We ran r2SCAN on Zn on Al's site next to a vacancy of Al in wurtzite AlN in P63mc (net spin 2 μB at charge 0 and 3 μB at charge -1) (remark: the spin is unsure; may be a broken-symmetry spin state; this method missed its lab check) and found that its (0/-1) charge transition level above the VBM is 0.89 eV and its (0/-1) charge transition level below the CBM is 4.02 eV.